Simulation summary

compound	symmetry	case	method	remark	result	measured
α-cristobalite SiO2(101) with 4.9 single silanols per nm²	-	O atom (in Cl2OV; bonded to V; accepting an H bond from O) of the adsorbed product of the step O-H* + VOCl3 → O-VOCl2* + HCl, coverage 0.61 per nm²	r²SCAN on r²SCAN+rVV10 geometries	the product may have lower forms	ground-state Bader charge of O -0.73 e; Bader charge of O with the core hole (hole charge included) -0.48 e; Bader electrons gained by the adsorbate upon core-hole creation (overestimates the charge transfer) 0.27	-
L12 NbRu3	-	r2SCAN lattice parameters and atomic positions	r²SCAN + spin-orbit coupling + Boltzmann transport with a constant mean free path	the same calculation in r2SCAN missed its lab check	initial slope dρ_H/dB of the ordinary Hall resistivity at 295 K (negative if electron-like) 0.791 ×10⁻¹⁰ m³/C	-
the gas-phase dissociative ionization e⁻ + As(O)H2 → As(O)H + H⁺ + 2 e⁻	-	-	CCSD(T)//ωB97X-D3(BJ)	not checked against measurements	0 K thermochemical limit for the reaction 15.13 eV	-
reaction TiI* + H* → Ti* + HI* on Si-terminated TiSi(210) (axes b < c < a)	-	-	optB88-vdW//rev-vdW-DF2	the same calculation in rev-vdW-DF2 missed its lab check; probably too high; no saddle, and the path may rise further	proposed-path barrier height with the reactants adsorbed far apart as the zero of energy 2.37 eV	-
clean (0001) surface of ruthenium	-	reaction C4H9S* → C4H9* + S* at a full inhibitor layer of butanethiol (bound by BuSH → C4H9S* + ½ H2; 5.7 per nm²), cell footprint 1.57 nm²	transition-state theory on optB88-vdW//r²SCAN+rVV10	r2SCAN+rVV10 missed its lab check on layers' densities and losses; the products may lie far above their lowest places	log kb (base 10, backward reaction, s⁻¹) at 250 °C 8.6	-
clean (110) surface of tungsten	-	reaction MoCl5 → MoCl4* + Cl* at a full inhibitor layer of trimethoxy(propyl)silane (bound by Si(nPr)(OMe)3 → SiC5H13O2* + CH2O* + ½ H2; 2.0 per nm²), less one molecule per cell,, cell footprint 1.48 nm²	optB88-vdW//r²SCAN+rVV10	not checked against measurements; from a constrained structure, not a true saddle; its electronic state is in doubt; other bonds change too; the reference layer relaxed to a lower form	Ea from the adsorbed state 0.57 eV	-
gas-phase reaction Ru(C2H5)Cp(CO)2 + SiH(OSiH3)3 → RuHCp(CO)2 + Si(OSiH3)3(CH2CH3)	-	second reactant: a molecular model of a hydride; surface modeled: silica	PW6B95-D3(BJ)//ωB97X-D3(BJ)	not checked against measurements; DFT didn't confirm the whole path; part of the path wasn't followed, so the barrier may be higher	298 K enthalpy of the transition structure on the singlet PES relative to infinitely separated reactants 175.3 kJ/mol	-
amorphous Si3N4 with 4.3 NH2 and 4.3 NH per nm²	-	reaction [C5H7O2]* + Mo(MeCp)(CO)2(NO) → [C5H7O2]Mo(MeCp)(CO)(NO)* + CO (Mo(MeCp)(CO)2(NO) = dicarbonyl(methylcyclopentadienyl)(nitrosyl)molybdenum) at a full inhibitor layer of acetylacetone (enol) (bound by Hacac + NH2* → C5H7O2* + NH3; 3.4 per nm²), less one molecule per cell,, 1.16 nm² cell	HSE06-D3(BJ)//r²SCAN+rVV10	not checked against measurements; its edge-sharing tetrahedra may be unusually reactive; one patch of a glass that a learned potential made; the slab has a lower form	adsorbed-product state energy with respect to the isolated reactants 0.31 eV; overall energy change of reaction from isolated reactants to isolated products 0.55 eV	-
Ag5Pb2O6	P-31m	-	DFT-r2SCAN	-	unit-cell parameter a 5.948 Å; c 6.465 Å	a = 5.932, c = 6.41 Å
freestanding (010)-oriented monoclinic ZrO2 (P21/c) thin film with a thickness of 6 cation layers	-	4 H2O adsorbed on each surface per 27 Å² cell	r²SCAN+rVV10	not checked against measurements	avg. cation Bader charge, cation layer no. 1 from surface, avg. of both faces 2.70 e; avg. cation Bader charge, cation layer no. 2 from surface, avg. of both faces 2.67 e; avg. cation Bader charge, cation layer no. 3 from surface, avg. of both faces 2.67 e	-
free-standing HfO2 slab (parent phase: polar orthorhombic Pca21, orientation: (101), cation layers: 8)	-	polar c direction, ε∥ = +3% (biaxial), both faces bare	r²SCAN+rVV10	not checked against measurements; it may have no barrier to the lower form; only metastable	average bond length in cation layer 7 from the positive polar surface 2.088 Å; average bond length in cation layer 8 from the positive polar surface 2.032 Å	-
polar orthorhombic (Pca21) Hf0.5Zr0.5O2 with Ti on 6.25% of the cation sites	-	polar-phase (001) in-plane lattice, ε∥ = -1%, this phase in its lowest-energy epitaxial orientation, single quasirandom Hf15Zr15Ti2O64 supercell	DFT (LDA)	not checked against measurements	shortest axis of the pseudocubic unit cell 4.926 Å; second-longest pseudocubic lattice parameter 5.033 Å; pseudocubic long-axis length 5.134 Å	-
CHCHCHCHCHCH2CHC on the Al-terminated (001) surface of θ-phase CuAl2	-	-	rev-vdW-DF2	this method missed its lab check	formation energy with CH4(g) and H2(g) as reference states 8.14 eV	-
SiC	F-43m	interstitial Li at the antiphase boundary on (110), after sliding sideways from the ideal structure, charge +1	DFT-r2SCAN	-	distance between lithium and its closest atom at the energetically most favorable site in the fault 1.874 Å; Li nearest-neighbour distance far from the fault plane 1.889 Å	-
bare (101) surface of anatase TiO2	-	ordered monolayer of the carboxylic acid C5H10O2 (R-COOH → RCOO* + H*, R = butyl, H* on a surface anion), areal density 2.58 nm⁻², 1-molecule supercell	rev-vdW-DF2	not checked against measurements	monolayer formation energy per molecule from the uncoated substrate and the vapor (negative values favorable) -1.57 eV; ΔE_rxn per unit area (vs uncoated surface + gas, negative if exothermic) -4.0 eV/nm²	-
aqueous cleavage of the Si-H bond of Si(SiH3)(NH2)(OH)-H (a cluster model of silicon with nitrogen) by F⁻	-	1 M etchant, 3 more waters treated explicitly, associative channel	PBE0-D3(BJ)/SMD//B3LYP-D4	this method missed its lab check; the change with temperature is unreliable	log10 of the Eyring rate constant per bond (s⁻¹) at 80 °C and 1 M etchant 0.9	-
amorphous InGaZnO4 with a low mass density of 5.53 g cm⁻³	-	O atom (bonded to 3 In and 1 Zn; 3.72 Å from the defect) at interstitial H (charge -1; as a hydroxyl; nearest metals Ga at 2.3 Å, Zn at 2.6 Å, In at 2.8 Å, In at 2.8 Å and Zn at 2.9 Å)	LAK on r²SCAN geometries	such values missed their lab check; a learned potential made the glass; it may ionize in a larger cell; metals trap two of the electrons, and in HSE06 such forms are almost never as stable as charge +1; includes a lasting rearrangement of the glass	¹⁷O quadrupole coupling C_Q (eQV_zz/h) -2.14 MHz	-
reaction Al(EtCp)Cl2* → Al(EtCp)Cl* + Cl* on Al-terminated RuAl(100)	-	-	RPBE//rev-vdW-DF2	this method puts whole depositions too far uphill	reaction energy with each species adsorbed separately 0.04 eV	-
the gas-phase dissociation Ta(NtBu)F3⁺ → Ta(NtBu)F2⁺ + F	-	-	ωB97M-V//ωB97X-D3(BJ)	not checked against measurements	E_diss at 0 K 5.22 eV	-
Ga adatom on suspended single-layer 1H-MoS2 with a single Nb_Mo substitution	-	-	RPBE on r²SCAN+rVV10 geometries	the same calculation in r2SCAN+rVV10 missed its lab check	Eb at the lowest-energy site, relative to the free atom (positive = bound) 2.74 eV; transition-state energy for penetration relative to the free atom 3.87 eV; energy at the most stable site relative to an adatom on the pristine sheet -1.98 eV; transition-state energy for passing through the sheet, relative to an adatom on the pristine sheet 4.62 eV	-
B3-type GaN with La at 16.7% cation-site occupancy	-	fully relaxed Ga40La8N48 supercell, one special quasi-random structure	HSE06 on r²SCAN+rVV10 geometries	this method missed its lab check	calculated band gap (counting any defect levels) 2.55 eV	-
AuAl intermetallic	P21/m	vacancy on the Al sublattice, 2e Al sublattice, 1st-neighbour Au at 2.61 Å, β = 92°	PBEsol + defect scattering theory	not checked against measurements	direction-averaged residual resistivity per atomic percent in the dilute limit 11.8 μΩ cm per at.%	-
amorphous multicomponent oxide with In, Ga and Zn cations in a mole ratio of 1:2:1	-	In atom (neighbours O at 2.10, 2.12, 2.15, 2.17, 2.20 and 2.37 Å; nearest metal Zn at 2.89 Å; 5.36 Å from the defect) at an O vacancy holding one H (charge 0; as H on metal; the missing O was bonded to 2 In and 1 Ga; nearest metals Zn at 1.7 Å, Ga at 1.9 Å, In at 2.4 Å, In at 2.5 Å and In at 3.8 Å)	HSE06 on r²SCAN geometries	a learned potential made the glass; it may ionize in a larger cell; this form is never the stable one in HSE06	s-orbital spin population in the atom's PAW sphere 0.006 electrons; on-site p spin magnetisation within the PAW radius 0.003 electrons; d contribution to the atomic spin moment inside the PAW sphere 0.001 electrons	-
a-SiCN:H with 21 at.% H (modeled as Si46N32C26H28)	-	one Ne atom, one cell's bottleneck, 6 Si/3 C/3 N ring, center 0.69 Å from nearest pristine-glass atom, min. contact 2.15 Å (Ne–H)	r²SCAN on r²SCAN+rVV10 geometries	not checked against measurements; the glass is a bond-switching model; bonds of the glass change; counted from a lower form of the glass	diffusion activation energy ED (maximum along the most favourable pathway through the glass, measured from the most stable site) 1.85 eV	-